crystal	space group	case	functional	remark	result
tetragonal (P42/nmc) HfO2 co-doped with 6.25 at.% Al and 6.25 at.% Ta (cation basis)	-	lattice-matched to the polar phase's (001) plane under 0% biaxial strain, own minimum-energy orientation, cation disorder from a single Hf28Al2Ta2O64 SQS	r2SCAN+rVV10	this method missed its lab check; the tetragonal cell is distorted, and is tetragonal only on average	average low-frequency dielectric constant at constant strain 24.5; static permittivity normal to the film at fixed strain, with its fourfold axis in the film's plane 30.6; lowest principal static dielectric constant at constant strain 16.1; middle principal static relative permittivity at fixed strain 26.7; maximum principal static dielectric constant, strain-clamped 30.7
hydroxylated monoclinic HfO2(-111), with 2.3 terminal OH and 2.3 bridging OH per nm²	-	C atom (in C2F3O2; bonded to 3 F and C) of reacted CF3COOH (split into C2F3O2 (on Hf) and H (on O)), coverage 0.76 per nm²	HSE06 ΔSCF on r2SCAN+rVV10 geometries	its lab check passed, but had no case like this; other products may be lower	C 1s binding energy (referenced to the vacuum level of the adsorbate-free surface, calibrated to one measured line) 298.00 eV
beta-Ga2O3	C2/m	N substitutional on O (NO), O site with 3 Ga ligands, mean bond length 1.87 Å, net spin moment 1 μB when the charge is 0 and 0 μB when it is -1, metastable geometry at charge -1	HSE06 + one-dimensional multiphonon theory	other routes probably dominate; such values missed their lab check badly, and real capture can be far faster	direct MPE electron capture cross section at 300 K (initial charge 0) 6.7e-18 cm²; direct MPE electron capture cross section at 150 K (initial charge 0) 1e-17 cm²; direct MPE electron capture cross section at 450 K (initial charge 0) 5e-18 cm²; nonradiative electron capture coefficient at 300 K, direct multiphonon emission, for a center initially in charge state 0 1.5e-10 cm³/s; activation energy of the electron capture cross-section near 300 K, charge state 0 -0.02 eV
elementary step CHNH2* → CHNH* + H* at the N/Ti-terminated (100) surface of TiN	-	-	optB88-vdW//rev-vdW-DF2	not checked against measurements	energy of reaction with all species adsorbed separately 0.08 eV
AB-type thermal ALD of Rh on Rh(111) (A = [RhCl(PF3)2]2, B = CH3CH2OH)	-	doses: 10 Pa for 2 s then 100 Pa for 10 s, with 5 s purges	a mean-field microkinetic model on rev-vdW-DF2 (worse than guessing on published processes)	this model missed its lab check; no growth of Rh; that may be false, as this functional puts deposition too far uphill	net areal density of Rh atoms added per cycle at 100 °C 0.00 atoms/nm²; net areal density of Rh atoms added per cycle at 300 °C 0.018 atoms/nm²
monoclinic As2Te3	-	I substitutional on Te (ITe), at the 4i position with 3 As nearest neighbours, average bond length 2.82 Å, under the growth conditions giving the lowest formation energy, Δμ(I) = -1.06 eV, Δμ(Te) = -0.01 eV vs. the elemental references	r2SCAN+rVV10 with HSE06 band edges	a lower state may be missing; not checked against measurements	defect formation energy ΔH_D,q (q = +1, E_F = E_V) 0.86 eV; defect formation energy ΔH_D,q (q = 0, E_F = E_V) 1.34 eV; defect formation energy ΔH_D,q (q = -1, E_F = E_V) 1.73 eV; formation energy with the Fermi level at midgap 1.24 eV
ZrO2:Sc (Pca2₁, 12.5% cation-site substitution, 3.12% of O sites vacant for charge balance)	-	zero external stress, single Zr28Sc4O62 SQS cell, concerted ferroelectric switching by O migration across the cation layers via Pbcm	HSE06 on r2SCAN+rVV10 geometries	not checked against measurements; the polar phase is strongly distorted	activation barrier for ferroelectric switching 191.2 meV per formula unit
elementary step CH2NH* → CHNH* + H* at the Al/Co-terminated (110) surface of CoAl	-	-	r2SCAN+rVV10//rev-vdW-DF2	not checked against measurements; the slab's lower magnetic state isn't used	energy of reaction with all species adsorbed separately -0.50 eV
gas-phase reaction SiBr3Cl → SiBr2Cl + Br	-	-	PBE0-D3(BJ)	-	enthalpy change for the reaction at 298 K 360.5 kJ/mol; ΔS at 298 K and 1 bar 151 J/(mol K)
Re substituting for W adjacent to V_Se in free-standing monolayer 2H-WSe2	-	-	r2SCAN+rVV10	not checked against measurements	formation energy when neutral (from hcp Re, bcc W and solid Se) 3.71 eV
clean (110) surface of molybdenum	-	reaction MoCl5 → MoCl4* + Cl* at a full inhibitor layer of pyrrole (bound by pyrrole → C4H4N* + ½ H2; 4.6 per nm²), in-plane cell area 1.54 nm²	r2SCAN+rVV10	not checked against measurements; the inhibitors move aside, over an unknown barrier; the top may be a constrained point on the way into the layer	apparent barrier (transition state vs. separated reactants) -0.88 eV
4H-SiC	-	Cl substitutional on C next to a C vacancy (ClC–VC), at two h-type C lattice sites, spin moment 1 μB in the +2 charge state and 0 μB in the +1 charge state, the +2 state being metastable rather than the lowest-energy form	DD-r2SCAN	-	mass-weighted lattice relaxation ΔQ between the +2 and +1 charge states 1.50 amu^½ Å; maximum ionic displacement between the +2 and +1 charge states 0.24 Å
the second transition state in the aqueous cleavage of the Si-C bond of SiF3-CH3 (a cluster model of a low-k organosilicate) by water (helped by ethylenediamine)	-	3 further explicit waters, etchant at 1 mol/L, associative path; at this point: Si-O forms and H transfer	ωB97M-V/SMD//B3LYP-D4	-	Wiberg bond index of the Si–C bond to the leaving group 0.71; IAO net charge q(Si) of the central atom 1.84 e; IAO-derived partial atomic charge on the C being displaced -0.92 e; WBI of the forming Si–O bond 0.38
ZrO2 (Pca2₁)	-	(101) film, equibiaxial strain 0% (tensile positive)	r2SCAN+rVV10	not checked against measurements	a lattice parameter 5.271 Å; b-axis lattice parameter 5.061 Å; c-axis lattice parameter 5.083 Å
Langmuir–Hinshelwood step N2H4* + O* → NH2NH* + OH* on the (0001) surface of Ru precovered with 5.9 O per nm²	-	slab cell with a surface area of 1.02 nm²	harmonic transition-state theory on RPBE//rev-vdW-DF2	a lower minimum lies just before the saddle	lg(k_f/s⁻¹) at 200 °C, site-normalised, unit coverages 8.9; lg(k_f/s⁻¹) at 300 °C, site-normalised, unit coverages 9.4; lg(k_f/s⁻¹) at 400 °C, site-normalised, unit coverages 9.8
amorphous InGaZnO4 of low density (5.24 g/cm³)	-	O atom (bonded to 4 In at 2.11 to 2.38 Å), defect-free, quenched sample 2	DFT (r2SCAN)	such values missed their lab check; a learned potential made the glass	electric quadrupole coupling constant C_Q of the O-17 nucleus 2.70 MHz; asymmetry parameter of the nuclear quadrupole interaction 0.79